Computed values

COH* → OH* + C* on the Si-terminated C49-TiSi₂(021) surface (a < c < b) by harmonic transition-state theory on RPBE//rev-vdW-DF2 -> log10 of the forward rate constant in s⁻¹ (200 °C) 8.9, log10 of the forward rate constant in s⁻¹ (300 °C) 9.5, log10 of the forward rate constant in s⁻¹ (400 °C) 9.9, log10 of the backward rate constant in s⁻¹ (300 °C, per site at unit coverages) -5.1
Σ89 (850)[001] symmetric tilt grain boundary in fcc Rh by r2SCAN (remark: this method missed its lab check) -> grain boundary energy 1.615 J/m², excess volume per area 0.34 Å
non-crystalline InGaZnO₄, O atom (bonded to 1 In, 1 Ga and 1 Zn; to 2 In and 1 Ga without the defect; 3.33 Å from the defect) at interstitial H (charge -1; as a hydroxyl; nearest metals Ga at 2.4 Å, In at 2.6 Å, Ga at 2.7 Å, Zn at 2.8 Å and In at 3.3 Å) by r2SCAN (remark: not checked against measurements; a learned potential made the glass; it may ionize in a larger cell; metals trap two of the electrons, and in HSE06 such forms are almost never as stable as charge +1; without the cell's charged background, about 0.2 eV higher per unit of positive charge; with the core hole its sign may differ) -> initial-state O 1s binding-energy shift (relative to its element's mean in the defect-free film) 0.02 eV, initial-state O 1s binding-energy shift (relative to the same atom without the defect) -0.24 eV
bare Cu(100), reaction H2 → H* + H*, 1.01 nm² cell by optB88-vdW//r²SCAN+rVV10 (remark: r2SCAN+rVV10 missed its lab check on barriers) -> activation barrier (from the adsorbed state) 0.46 eV, transition-state energy (relative to the separated reactants) 0.54 eV